DFT results

Ga2VO4 [Imma]; r2SCAN+U+rVV10; shear modulus μ: 83 GPa; Young's modulus: 218 GPa
CaMg3O4 [Imm2, #44]; DFT (r2SCAN); average volume per atom: 12.4 Å³/atom
HgCd2Te3 [Imm2]; HSE06+D3; formation energy: -0.38 eV/atom
LaNbSi3 [P6_3/mmc, #194]; anisotropic Eliashberg theory in PBEsol; superconducting critical temperature Tc (anisotropic Migdal–Eliashberg): 3.8 K